Simulation summary

compound, symmetry, system, theory, remark, result
Ga3Lu, -, "thin film exposing the (111) face, ~10 Å thick, outermost Ga replaced by Al", PBE+D3(BJ), -, work function 4.2 eV
matlockite-type lanthanum oxide chloride, -, "(100) surface plane, slab thickness = 8.3 Å", PBE+D3(BJ), doubtful: it includes the strain energy of another functional's geometry, surface energy 0.8 J/m²
AgAl, R-3m, "(10-11) surface plane, slab thickness = 10.2 Å", PW91, -, surface energy 0.9 J/m²
CoRuSi2, P4/mmm, "(110) surface plane, slab thickness = 8.2 Å", GGA-PBE, -, mean distance to the nearest neighbour 2.378 Å; distance between the film's outermost nuclei 6.234 Å; shortest distance between two atoms 2.273 Å